Formula	Space group	Case	Theory	Result
Al4SSe2Te	P3m1, no. 156	-	PBE+D3(BJ)	theoretical VBM–CBM gap 0.59 eV
AgK5Se3	P-62m, no. 189	-0.75% biaxial strain in the (0001) plane	PBE+D3(BJ)	theoretical minimum direct band gap 1.246 eV